{"compound": "Ca2NiAu", "space_group": "Pmma, no. 51", "method": "r²SCAN", "formation energy per atom [eV atom⁻¹]": -0.43}
{"compound": "LaBi2CuO4Br2", "space_group": "I-4m2", "system": "(001) surface, slab: large", "method": "the study of adsorption in HSE06+D4 (starting from r2SCAN's structures)", "HSE06-D4 adsorption energy of CO [eV]": -0.86}